| Formula | Space group | Case | Functional | Result | measured |
|---|---|---|---|---|---|
| ordered W$_{0.5}$Mo$_{0.5}$N | Imm2 | - | PBE | near-Fermi-level density of states (DOS, window half-width ≈ 0.4 eV) 0.552 states/eV per atom; total energy with respect to the P-6m2 configuration with 25% unlike-atom pairs 4.491 meV per atom | - |
| NbW3S7Se | Cm | +2% uniaxial strain along [100], other dimensions held | GFN1-xTB (tight binding) | near-Fermi-level density of states (DOS, window half-width ≈ 0.4 eV) 0.327 states/eV per atom; E$_{strain}$ 1.539 meV per atom; uniaxial tensile stress (negative in compression) 1.361 GPa | - |
| MnS$_{2}$ | Pa-3 | under uniaxial strain of -1.5% in the [111] direction | PBEsol | near-Fermi-level density of states (DOS, window half-width ≈ 0.4 eV) 0.636 states/eV per atom; degree of spin polarisation around E$_{F}$ -94.46 %; maximum local spin moment 1.116 Bohr magnetons; E$_{strain}$ 2.064 meV per atom; uniaxial tensile stress (negative in compression) -3.081 GPa | unstrained MnS2 (pyrite, Pa-3): ordered moment 5 μB (for Mn) |
| Sn$_{5}$C$_{7}$Si$_{4}$ | P3m1 | - | PBEsol | near-Fermi-level density of states (DOS, window half-width ≈ 0.4 eV) 0.278 states/eV per atom | - |
| ReMnCa$_{3}$Se$_{7}$ | I4mm | - | PBEsol | near-Fermi-level density of states (DOS, window half-width ≈ 0.4 eV) 0.512 states/eV per atom; degree of spin polarisation around E$_{F}$ -6.01 %; maximum local spin moment 3.501 Bohr magnetons | - |
| PtPd$_{2}$Li$_{2}$SN$_{8}$ | C2/m | sheared by +2.25% between the [010] and [001] axes | PBE | near-Fermi-level density of states (DOS, window half-width ≈ 0.4 eV) 0.570 states/eV per atom; E$_{strain}$ 0.729 meV per atom; shear stress τ 0.953 GPa | - |
| Bi$_{3}$Sn$_{2}$Pd$_{3}$Au$_{7}$ | P3m1 | - | PBE | near-Fermi-level density of states (DOS, window half-width ≈ 0.4 eV) 0.399 states/eV per atom | - |
| Cl | - | 2D sheet | LDA | near-Fermi-level density of states (DOS, window half-width ≈ 0.4 eV) 0.417 states/eV per atom | - |
| Ga$_{7}$N$_{2}$As$_{5}$ | R3m | - | LDA | near-Fermi-level density of states (DOS, window half-width ≈ 0.4 eV) 0.085 states/eV per atom | - |
| FeO | I-4m2 | external pressure of 6 GPa | LDA | near-Fermi-level density of states (DOS, window half-width ≈ 0.4 eV) 0.883 states/eV per atom | - |
| W$_{4}$K$_{3}$S$_{12}$ | Im-3m | external pressure of 8 GPa | LDA | near-Fermi-level density of states (DOS, window half-width ≈ 0.4 eV) 0.420 states/eV per atom | - |
| Mo$_{2}$Ta$_{2}$SeTe$_{7}$ | Pm | (001) plane strained biaxially by +0.75% | r²SCAN+rVV10 | near-Fermi-level density of states (DOS, window half-width ≈ 0.4 eV) 0.417 states/eV per atom; E$_{strain}$ 0.873 meV per atom; mean biaxial stress (tension positive) 0.889 GPa | - |
| Mo$_{3}$W$_{2}$HfN$_{6}$ | P-3m1 | - | PBE | near-Fermi-level density of states (DOS, window half-width ≈ 0.4 eV) 0.395 states/eV per atom | - |
| Sb | P6/mmm | external pressure of 1 GPa | PBE | near-Fermi-level density of states (DOS, window half-width ≈ 0.4 eV) 0.579 states/eV per atom | - |
| HfZrTiN3 | P3m1 | - | WC | near-Fermi-level density of states (DOS, window half-width ≈ 0.4 eV) 0.353 states/eV per atom | - |
| HgNiF$_{3}$ | Pm-3m | NSP calculation | LDA | near-Fermi-level density of states (DOS, window half-width ≈ 0.4 eV) 0.707 states/eV per atom; E − E(FM start) 19.90 meV per Ni atom | - |
| Bi | P4/nmm | - | WC | near-Fermi-level density of states (DOS, window half-width ≈ 0.4 eV) 0.569 states/eV per atom | - |
| WTaS$_{2}$Se$_{2}$ | P3m1 | (0001) plane strained biaxially by +0.5% | PBE+D3(BJ) | near-Fermi-level density of states (DOS, window half-width ≈ 0.4 eV) 0.340 states/eV per atom; E$_{strain}$ 0.651 meV per atom; mean biaxial stress (tension positive) 1.210 GPa | - |
| ReMoW$_{2}$Se$_{8}$ | P3m1 | external pressure of 4 GPa | LDA | near-Fermi-level density of states (DOS, window half-width ≈ 0.4 eV) 0.248 states/eV per atom | - |
| Co$_{6}$CaGe$_{3}$Si$_{3}$ | P-6m2 | external pressure of 3 GPa | RPBE | near-Fermi-level density of states (DOS, window half-width ≈ 0.4 eV) 0.608 states/eV per atom | - |
| Nb$_{2}$TaP$_{3}$ | Cm | Cm chemical order, 50% hetero-pairs | PBE | near-Fermi-level density of states (DOS, window half-width ≈ 0.4 eV) 0.235 states/eV per atom | - |
| Sn$_{4}$Si$_{4}$C$_{5}$Ge$_{3}$ | P3m1 | (0001) plane strained biaxially by -2.4% | LDA | near-Fermi-level density of states (DOS, window half-width ≈ 0.4 eV) 0.168 states/eV per atom | - |
| Pb3Ge13 | P3m1 | - | r²SCAN+SOC | near-Fermi-level density of states (DOS, window half-width ≈ 0.4 eV) 0.144 states/eV per atom | - |
| Mo$_{4}$WTa$_{3}$N$_{4}$ | P4mm | (001) plane strained biaxially by +0.75% | r²SCAN | near-Fermi-level density of states (DOS, window half-width ≈ 0.4 eV) 0.303 states/eV per atom | - |